Crystal  Symmetry  Functional  Remark  Result
MgTlSbCl6  P312  DFT-LDA  doubtful: it relaxed to a cell whose proportions differ from the given one's by over 8%  elastic constant C44 9.93 GPa; Poisson's ratio (Hill average) 0.374; longitudinal speed of sound in a polycrystal 2.898 km/s; transverse speed of sound in a polycrystal 1.301 km/s; elastic Debye temperature 144.2 K
SrCaAu$_{2}$P$_{2}$  No. 164  PET-OMAD-S (machine-learned potential)  -  elastic constant C44 33.32 GPa; Poisson's ratio (Hill average) 0.262; longitudinal speed of sound in a polycrystal 4.040 km/s; transverse speed of sound in a polycrystal 2.295 km/s; elastic Debye temperature 274.0 K
LiCu$_{2}$BiS$_{4}$  No. 121  HSE06 hybrid DFT  -  elastic constant C44 30.17 GPa; highest zone-centre vibration of the computed cell 379.1 cm⁻¹; energy of mixing from Cu3BiS4 and Li3BiS4 in the I-42m structure -0.583 meV/atom; Poisson's ratio (Hill average) 0.313; longitudinal speed of sound in a polycrystal 4.137 km/s; transverse speed of sound in a polycrystal 2.159 km/s
SrPd2SiSb  I4mm  SevenNet-0 (machine-learned potential)  -  elastic constant C44 11.33 GPa; Poisson's ratio (Hill average) 0.408; longitudinal speed of sound in a polycrystal 3.848 km/s; transverse speed of sound in a polycrystal 1.516 km/s; elastic Debye temperature 184.1 K
MgNdPtGe$_{2}$  No. 119  PET-OMat-S (machine-learned potential)  -  elastic constant C44 53.17 GPa; Poisson's ratio (Hill average) 0.276; longitudinal speed of sound in a polycrystal 4.287 km/s; transverse speed of sound in a polycrystal 2.383 km/s; elastic Debye temperature 292.2 K
RbLuSe2  R-3m  PET-OMAD-S (machine-learned potential)  -  elastic constant C44 29.39 GPa; Poisson's ratio (Hill average) 0.226; longitudinal speed of sound in a polycrystal 3.420 km/s; transverse speed of sound in a polycrystal 2.034 km/s; elastic Debye temperature 219.0 K
ZnScSe2  P4/mmm  PET-OMat-S (machine-learned potential)  -  elastic constant C44 12.86 GPa; Poisson's ratio (Hill average) 0.330; longitudinal speed of sound in a polycrystal 4.337 km/s; transverse speed of sound in a polycrystal 2.183 km/s; elastic Debye temperature 265.4 K
VGeBi  I4mm  PET-OMAD-S (machine-learned potential)  -  elastic constant C44 36.92 GPa; Poisson's ratio (Hill average) 0.294; longitudinal speed of sound in a polycrystal 3.863 km/s; transverse speed of sound in a polycrystal 2.086 km/s; elastic Debye temperature 260.8 K